Within DD-PBE0 on HSE06 geometries, a vanadium-for-Al substitution in wurtzite AlN (space group P63mc) (charge +1, spin 1/2, about Cs symmetry, nucleus: Al with 4 N at 1.87 to 1.92 Å, 3.15 Å from the atom with the most spin, mean of 2 alike) (remark: sensitive to the k-mesh) is found to have an e²qQ/h of ²⁷Al of 3.68 MHz and an atomic spin population (Voronoi partitioning) of 0.004 electrons.

Within PBEsol on HSE06 geometries, a La-for-Al substitution neighboring a La-for-Al substitution (La_Al–La_Al) in alpha-Al2O3 (charge +1, spin 1/2, about C1 symmetry, nucleus: Al with 6 O at 1.81 to 1.97 Å, 1.97 Å from the atom with the most spin) (remark: the sign means little, as η is near 1) is found to have an e²qQ/h of ²⁷Al of -5.20 MHz.